- InAuSe<sub>2</sub> (space group No. 43): HSE06 net moment 0.0 μB per atom
- PtC8S4F12 (space group P21/c): r2SCAN+D4 bulk modulus 11 GPa
- CoAl2F9 (space group P-3m1): HSE06 largest atomic moment 3.24 μB, magnetisation 0.00 T, lead of parallel spins over the best other order -3 meV per magnetic atom
- Nb<sub>2</sub>Hf<sub>3</sub>B<sub>6</sub> (space group No. 65): r2SCAN volume 12 Å³ per atom